First-principles data

[PBEsol] cluster of 2 Re atoms on a single layer of 1T-HfS₂, most stable cluster geometry obtained, surface reaction not included (remark: the same calculation in r2SCAN+rVV10 missed its lab check; rests on an intact structure that is metastable against reacting with the surface; a cluster reacted with the surface in this method; its magnetic state differs between methods; the flat form isn't level): per-atom dissociation energy of the supported cluster into isolated adatoms = -0.56 eV, adatom detachment energy (one atom, final state an isolated adatom) = -1.11 eV, energy per metal atom referenced to the bulk phase of the metal = 4.18 eV, average energy per atom needed to remove all atoms of the cluster from the surface to vacuum as free atoms = 4.61 eV
[rev-vdW-DF2] a 3-atom Rh cluster on α-cristobalite SiO2(101) with 4.9 NH2 per nm², lowest form found, unreacted with the surface (remark: the same calculation in r2SCAN+rVV10 missed its lab check; rests on an intact structure that is metastable against reacting with the surface; the surface is metastable, as it has a lower form): per-atom dissociation energy of the supported cluster into isolated adatoms = 0.62 eV, energy per metal atom referenced to the bulk phase of the metal = 3.01 eV, average energy per atom needed to remove all atoms of the cluster from the surface to vacuum as free atoms = 3.10 eV
[PBEsol] a 3-atom Ni cluster on β-Si3N4(10-10) with 4.5 NH2 and 4.5 NH per nm², lowest form found, unreacted with the surface (remark: the same calculation in r2SCAN+rVV10 missed its lab check; may include a change of the surface itself; an atom lies within the surface; the flat form isn't level): per-atom dissociation energy of the supported cluster into isolated adatoms = 0.73 eV, energy per metal atom referenced to the bulk phase of the metal = 2.14 eV, average energy per atom needed to remove all atoms of the cluster from the surface to vacuum as free atoms = 3.32 eV
[rev-vdW-DF2] 2-atom Mg cluster on Si(100)-(2×1):H with one H on each dimer atom, most stable cluster geometry obtained, surface reaction not included (remark: the same calculation in r2SCAN+rVV10 missed its lab check; the intact adatom is only metastable): per-atom dissociation energy of the supported cluster into isolated adatoms = 0.10 eV, adatom detachment energy (one atom, final state an isolated adatom) = 0.21 eV